Task: estimate the r²SCAN with spin–orbit coupling result for Y3CuGeSe7 (space group P63).
Answer: intrinsic S at 600 K -493 μV K⁻¹

Task: estimate the r²SCAN with spin–orbit coupling result for Sr3In5 (space group Cmcm) (remark: The undoped crystal's own electrons and holes change the coefficient by 10 μV/K or more up to 10²¹ per cm³ at 300 K, up to 10²¹ at 600 K and up to 10²¹ at 900 K, and the second set's often at heavier doping and lower temperature too. Those values hang on the overlap, and on giving electrons and holes the same relaxation time. r2SCAN can close a real gap. HSE06 gives these bands no gap).
Answer: S_c (undoped, 300 K) 12 μV K⁻¹

Task: estimate the HSE06 with spin–orbit coupling result for Ba3CaBi2O9 (space group P-3m1).
Answer: intrinsic S at 900 K -614 μV K⁻¹

Task: estimate the HSE06 with spin–orbit coupling result for Sr2Cu2ZnO2Se2 (space group I4/mmm).
Answer: undoped a-axis Seebeck coefficient at 900 K -556 μV K⁻¹ and S_c (undoped, 900 K) -1101 μV K⁻¹

Task: estimate the r²SCAN with spin–orbit coupling result for CuNiSbS3 (space group P212121) (remark: The undoped crystal's own electrons and holes change the coefficient by 10 μV/K or more up to 10¹⁹ per cm³ at 600 K and up to 10²⁰ at 900 K, and the second set's often at heavier doping and lower temperature too. Those values hang on the gap, and on giving electrons and holes the same relaxation time. r2SCAN usually makes a gap too narrow).
Answer: S_c (undoped, 900 K) -73 μV K⁻¹

Q: What does HSE06 with spin–orbit coupling give for AgIn3As2S2 (space group P-4m2)?
A: The intrinsic S at 600 K is -444 μV K⁻¹ and the intrinsic S at 900 K is -296 μV K⁻¹.

Task: estimate the r²SCAN with spin–orbit coupling result for β-InSe (remark: The undoped crystal's own electrons and holes change the coefficient by 10 μV/K or more up to 10¹⁸ per cm³ at 900 K, and the second set's often at heavier doping and lower temperature too. Those values hang on the gap, and on giving electrons and holes the same relaxation time. r2SCAN usually makes a gap too narrow. HSE06 gives these bands a gap of 1.18 eV).
Answer: S_c (undoped, 900 K) -25 μV K⁻¹

Task: estimate the r²SCAN with spin–orbit coupling result for Ba4MgSi2N6 (space group Fddd).
Answer: intrinsic S at 900 K -582 μV K⁻¹